Calculated properties

1. surface reaction RuCl2(CO)3_ads → RuCl(CO)3_ads + Cl_ads on Ru(0001) with 3.9 × 10¹⁴ cm⁻² of preadsorbed Cl, surface cell area 1.02 nm²: harmonic transition-state theory on rev-vdW-DF2 (remark: this method missed its lab check on clean surfaces' barriers; any barrier to entering the layer is left out; may be too fast, as any rise to the separated fragments isn't counted) decadic logarithm of the reactive sticking coefficient at 300 °C in the absence of blocking by the layer 0.0